Calculated properties

rutile-type iridium(IV) oxide, neutral O vacancy, 24-atom cell, O-rich by DFT-r2SCAN → defect formation energy 3.75 eV
Li2CdCl4 (space group Fd-3m) by DFT-PBE → mean atomic volume 22.3 A^3/atom